Co1 Ir2(101) in I4/mmm, tetragonal, 10.3 Å thick layer | DFT-PBEsol | vacuum work function: 5.02 eV
Ga1 Mn2 V1(110) in Fm-3m, cubic, 8.1 Å thick layer | DFT (r2SCAN) (remark: doubtful) | vacuum work function: 4.45 eV